Calculated properties

We ran DFT-LDA on the (11-20) face of ZnSnSb<sub>2</sub> (zinc tin antimonide) (space group R3m, no. 160) (film thickness 4.4 Å) and found that its ionisation energy is 4.89 eV.
When La3YAl4O12 (space group Im-3m) is calculated with DFT (PBEsol) (remark: doubtful), the reciprocal of the direction-averaged inverse hole effective mass is 0.838 m_0.
We ran TASK on antifluorite K2O (space group Fm-3m) and found that its calculated largest gap near E<sub>F</sub> is 4.403 eV and its calculated energy separation between the highest filled and lowest empty states is 4.403 eV.
We ran DFT (PBEsol) on YSc<sub>3</sub>In<sub>2</sub>N<sub>6</sub> (space group Pmmm, no. 47) and found that its ΔE<sub>f</sub> is -1.24 eV/atom.
We ran DFT (PBE) on the (100) face of Ga<sub>3</sub>PAs<sub>2</sub> (space group Imm2, no. 44) (film thickness 8.0 Å) and found that its E<sub>surf</sub> is 0.60 J m⁻².
We ran HSE06 hybrid DFT on the neutral O vacancy (V<sub>O</sub>) (next to 2 Hf and 1 Sn) in HfSnO<sub>4</sub> (space group Cmmm, no. 65) (in-plane biaxial strain of +3%, (001)-oriented ({001} in the tetragonal setting), supercell size 24 atoms) and found that its calculated largest gap near E<sub>F</sub> is 3.171 eV and its calculated energy separation between the highest filled and lowest empty states is 3.171 eV.
When W-site Ta (Ta<sub>W</sub>) in WReO<sub>6</sub> (space group P4/mmm, no. 123) (on 1 of 4 sublattice sites) is calculated with DFT (PBE) (remark: doubtful: it includes the strain energy of another functional's geometry), the energy of substitution is -1.55 eV.
When Cd4TeS3 (space group P-43m) is calculated with DFT (PBE), the maximum phonon frequency at Γ (simulation cell) is 250.2 cm-1.
We ran DFT (PBEsol) on the (11-20) face of NiFe (space group P-6m2, no. 187) (film thickness 8.6 Å) and found that its E<sub>surf</sub> is 2.62 J m⁻².
When the (101) surface of CoPtSi4 (space group P4/mmm) (9.6 Å film) is calculated with DFT-LDA (remark: doubtful: it includes the strain energy of another functional's geometry), the E<sub>surf</sub> is 1.29 J m⁻².
When TaNb<sub>3</sub>V<sub>2</sub>C<sub>6</sub> (space group C2/m, no. 12) is calculated with DFT (PBEsol), the atomic volume is 10.3 Å³/atom.
We ran MACE-MPA-0 (machine-learned potential) on Zn substituting for In (site 2 of 2) in InB2N3 (space group P3m1) (1 in 8) and found that its energy of substitution is -1.59 eV.
When O-site As (As<sub>O</sub>) (site 1 of 5) in In<sub>2</sub>PO<sub>5</sub> (space group P-1, no. 2) (on 1 of 20 sublattice sites) is calculated with revPBE+D3(BJ), the total spin moment per cell is 1 μ_B and the maximum local spin moment is 0.749 μ_B.
We ran HSE06@PBE on a 2D form of HfSSe (space group P2/m, no. 10) (1 layer thick) and found that its ionisation energy is 6.19 eV.
When the (100) face of GaBP<sub>2</sub> (space group P-4m2, no. 115) (film thickness 8.8 Å) is calculated with DFT (PBE), the E<sub>surf</sub> is 0.88 J m⁻².
When a 2D form of YBr<sub>3</sub> (yttrium tribromide) (space group C2/m, no. 12) (3 ML) is calculated with PBE+D3(BJ) (remark: doubtful), the reciprocal of the direction-averaged inverse hole effective mass is 1.921 m_0.
We ran DFT (PBE) on Si<sub>2</sub>GeO<sub>6</sub> (space group C2, no. 5) and found that its theoretical density is 3.043 g/cm3, its mean distance to the closest neighbouring atom is 1.645 Å, its unit-cell edge length a is 8.806 Å, its b is 4.999 Å, its unit-cell edge length c is 5.573 Å and its ∠(a, c) of the conventional cell is 90.66 °.
When the (11-20) face of TiTaSi<sub>2</sub> (space group R-3m, no. 166) (film thickness 7.2 Å) is calculated with DFT-LDA (remark: doubtful: it includes the strain energy of another functional's geometry), the E<sub>surf</sub> is 2.17 J m⁻².
We ran DFT (PBEsol) on the (100) face of PdNiSi<sub>2</sub> (space group Pmn2<sub>1</sub>, no. 31) (film thickness 8.5 Å) and found that its mean distance to the closest neighbouring atom is 2.296 Å, its geometric slab thickness excluding atomic radii is 6.716 Å and its minimum interatomic distance is 2.213 Å.
When Te substituting for Se in Ti2SeS (space group Imm2) (12.5% Te) is calculated with DFT (PBEsol), the DOS near E<sub>F</sub> (about ±0.4 eV) is 0.349 states/eV per atom.
We ran MACE-MPA-0 (machine-learned potential) on Hf<sub>2</sub>ZrCN<sub>2</sub> (space group I4/mmm, no. 139) and found that its shear modulus (VRH average) is 165.9 GPa, its VRH Young's modulus is 414.3 GPa, its C<sub>11</sub> is 484.4 GPa, its C<sub>12</sub> is 173.2 GPa, its C<sub>13</sub> is 153.6 GPa and its C<sub>33</sub> is 547.5 GPa.
We ran DFT-LDA on a film, in (001) orientation, of Mg<sub>2</sub>ZnO<sub>3</sub> (≈9-Å-thick layer, film plane {110} in the underlying cubic frame, outermost Mg exchanged for Cd) and found that its ionisation energy is 4.80 eV.
We ran PBE+D3(BJ) on S-site N (N<sub>S</sub>) (site 4 of 8) in ordered Na<sub>0.75</sub>Li<sub>0.25</sub>S (space group P3m1, no. 156) (doped with 12.5% nitrogen) and found that its total spin moment per cell is 1 μ_B and its maximum local spin moment is 0.582 μ_B.
We ran DFT (PBE) on the neutral Ti vacancy (V<sub>Ti</sub>) (site 1 of 2) in LiSbTi<sub>2</sub>S<sub>6</sub> (space group R3, no. 146) (30-atom supercell) (remark: doubtful: the moment doesn't fit the electron count, so bands are partly filled on this k-mesh) and found that its total spin moment per cell is 0.918 μ_B and its maximum local spin moment is 0.107 μ_B.
We ran PET-OMat-S (machine-learned potential) on the (111) surface of Cs2IrCl6 (space group Fm-3m) (17.5 Å film) and found that its E<sub>surf</sub> is 0.05 J m⁻².
When the neutral Cs vacancy (V<sub>Cs</sub>) (site 1 of 3) in Cs<sub>5</sub>RbCl<sub>6</sub> (space group P-3m1, no. 164) (36-atom supercell) is calculated with PBE+D3, the total spin moment per cell is 0.980 μ_B and the maximum local spin moment is 0.127 μ_B.
We ran r2SCAN+rVV10 on bromine on the iodine site (next to 3 Mn) in PbMnI4 (space group R-3m) (substitution level 1/16) (remark: doubtful: it includes the strain energy of another functional's geometry) and found that its energy of substitution is -0.35 eV.
When Ga-site Pb (Pb<sub>Ga</sub>) (site 5 of 5) in Ga<sub>5</sub>AlAs<sub>6</sub> (space group P3m1, no. 156) (on 1 of 15 sublattice sites) is calculated with r2SCAN meta-GGA, the energy of substitution is 1.79 eV.
We ran DFT (PBE) on the (001) face of rock-salt niobium(IV) carbide (space group Fm-3m, no. 225) (film thickness 6.7 Å) and found that its mean distance to the closest neighbouring atom is 2.171 Å, its geometric slab thickness excluding atomic radii is 4.625 Å and its minimum interatomic distance is 2.092 Å.
We ran DFT-LDA on the (11-20) face of Zn<sub>3</sub>S<sub>2</sub>Se (space group R3m, no. 160) (film thickness 5.8 Å) (remark: doubtful: it includes the strain energy of another functional's geometry) and found that its E<sub>surf</sub> is 0.68 J m⁻².
When the (010) face of orthorhombic indium(II) sulfide (space group Pnnm, no. 58) (film thickness 21.3 Å) is calculated with DFT (PBEsol), the mean distance to the closest neighbouring atom is 2.541 Å, the geometric slab thickness excluding atomic radii is 18.62 Å and the minimum interatomic distance is 2.519 Å.
We ran HSE06 hybrid DFT on Zn-site Mn (Mn<sub>Zn</sub>) (site 3 of 3) in ordered Mg<sub>0.5</sub>Zn<sub>0.5</sub>O (space group P3m1, no. 156) (doped with 16.7% manganese) and found that its total spin moment per cell is 5 μ_B and its maximum local spin moment is 4.019 μ_B.